Simulation summary

[GGA-PBEsol] In₂Ga₄AlN₇ in Imm2, No. 44: average volume per atom = 12 Å³/atom
[r2SCAN+rVV10] ScBN₂ in Aem2, No. 39: average volume per atom = 10 Å³/atom